DFT results

| crystal | space group | method | remark | phonon-limited resistivity at 300 K [μΩ cm] |
|---|---|---|---|---|
| AgAl$_7$ | Cmmm | DFT (PBEsol) | - | 6 |
| Pt3PdSi2 | C222 | DFT (PBEsol) | - | 5 |
| IrSb$_2$ | Fm$\bar{3}$m | DFT (PBEsol) | - | 16 |
| Mg$_2$Sc$_6$BO | Fm$\bar{3}$m | r2SCAN meta-GGA | doubtful | 228 |